In experiments on CdTe (F-43m), the hole mass is 0.72 m_e.
Q: What does SCAN give for sphalerite-type CdTe?
A: The hole mass (harmonic mean over directions) is 0.181 m_e.